At the rVV10 level, C$_{4}$H$_{16}$Cl$_{6}$N$_{2}$Pt in Immm (-1.6% uniaxial strain along [100]) shows a volume per atom of 13.1 Å³ per atom. At the GGA-PBEsol level, Fr$_{2}$ZnCdAs$_{2}$ in P-6m2 (+1% biaxial strain in the (0001) plane) shows a volume per atom of 33.5 Å³ per atom. At the r2SCAN+rVV10 level, Hf4Pd4BiSb3 in Fmm2 shows an average DOS within approximately ±0.4 eV of the Fermi level of 0.620 states/eV per atom. According to BLYP, MgZn$_{5}$S$_{4}$Se$_{2}$ in P3m1 (at 3 GPa) has an orientationally averaged effective hole mass (harmonic average) of 0.426 m_0. At the LDA level, MoNi$_{2}$Ag in P4/mmm shows a computed bandgap energy of 0.00 eV. At the TM level, Nb2VSnSe8 in P3m1 shows an average DOS within approximately ±0.4 eV of the Fermi level of 0.510 states/eV per atom, a spin polarization P close to the Fermi level of 31.10 % and a largest atomic spin magnetic moment of 1.292 μB. Measurements on BaO (phase not stated) at ambient pressure find an electron mass of 0.59 m_e (600 K, Hall mobility). According to GGA-PBEsol, NiAs-type BaO in P63/mmc (at 12 GPa) has an electron effective mass m* of 0.45 m_0. According to r²SCAN, Ti$_{2}$Ta$_{2}$CoAl$_{7}$ in Imm2 has an average DOS within approximately ±0.4 eV of the Fermi level of 0.496 states/eV per atom, a spin polarization P close to the Fermi level of -9.93 % and a largest atomic spin magnetic moment of 1.464 μB. At the GGA-PBEsol level, Hg$_{8}$SeTe$_{7}$ in Pmm2 (-1.2% biaxial strain in the (001) plane) shows an E$_{strained}$ − E$_{unstrained}$ of 1.145 meV atom⁻¹ and an average of the two in-plane principal stresses (tension taken as positive) of -0.462 GPa. According to r²SCAN, Sr$_{8}$InN$_{4}$ in R-3m has a density of 3.554 g/cm³, a mean nearest-neighbor separation of 2.666 Å, a cell parameter a of 7.716 Å, a lattice parameter c of 23.70 Å and an average of the 6 shortest interatomic distances from the In site of 3.402 Å. At the SevenNet-0 (machine-learned potential) level, Ba$_{2}$GaAgO$_{4}$ in P4/mmm shows a Hill shear modulus of 28.48 GPa, an isotropic Young's modulus in the Voigt–Reuss–Hill (VRH) scheme of 75.27 GPa, a c$_{11}$ of 115.9 GPa, a c$_{12}$ of 52.60 GPa, a c$_{13}$ of 44.50 GPa and a c$_{33}$ of 117.8 GPa. According to PBEsol+DMFT, TiFe$_{2}$Zn in P4/mmm has a largest long-lived d-shell local moment in the paramagnetic state of 1.017 μB, a maximum instantaneous local moment of a d shell of 1.982 μB and a QP mass enhancement of 2.307.